Within HSEsol, CaCd2As2 [P-3m1] is found to have a calculated direct band gap of 0.886 eV.